* amorphous In-Zn oxide (In:Zn = 1:1), Zn atom (bonded to 4 O; 2.70 Å from the defect) at an O vacancy with one H 2.2 Å away (charge -1; as H on metal; the missing O was bonded to 2 In and 1 Zn; the metals nearest to the vacant site are Zn at 1.7 Å, In at 1.7 Å, In at 1.9 Å, Zn at 3.1 Å and Zn at 3.5 Å): HSE06 on r2SCAN geometries (remark: such values missed their lab check; a learned potential made the glass; it may ionize in a larger cell; metals trap two of the electrons, and in HSE06 such forms are almost never as stable as charge +1) zinc-67 quadrupolar coupling C_Q -17.5 MHz
* amorphous Ga-Zn oxide (Ga:Zn = 1:1), Zn atom (bonded to 4 O; 3.90 Å from the defect) at interstitial H (charge -1; as H on metal; nearest metals Zn at 1.6 Å, Zn at 1.7 Å, Ga at 3.2 Å, Ga at 3.2 Å and Ga at 3.5 Å): HSE06 on r2SCAN geometries (remark: such values missed their lab check; a learned potential made the glass; usually not the lowest form at this charge; includes a lasting rearrangement of the glass) zinc-67 quadrupolar coupling C_Q 25.3 MHz
* amorphous In-Zn oxide (In:Zn = 1:3), Zn atom (bonded to 4 O and 1 H; to 4 O without the defect; 1.93 Å from the defect) at interstitial H (charge -1; as H on metal; nearest metals Zn at 1.6 Å, Zn at 1.9 Å, In at 2.2 Å, Zn at 3.0 Å and Zn at 3.1 Å): r²SCAN (remark: such values missed their lab check; a learned potential made the glass; usually not the lowest form at this charge) zinc-67 quadrupolar coupling C_Q 23.6 MHz, EFG asymmetry parameter η 0.55
* amorphous In-Ga-Zn oxide (In:Ga:Zn = 2:1:2), Zn atom (bonded to 4 O; 3.75 Å from the defect) at an O vacancy holding one H (charge -1; as H on metal; the missing O was bonded to 3 In and 1 Zn; nearest metals In at 1.8 Å, In at 2.2 Å, Zn at 2.2 Å, In at 2.3 Å and Zn at 3.7 Å): HSE06 on r2SCAN geometries (remark: such values missed their lab check; a learned potential made the glass; it may ionize in a larger cell; metals trap two of the electrons, and in HSE06 such forms are almost never as stable as charge +1) zinc-67 quadrupolar coupling C_Q -22.1 MHz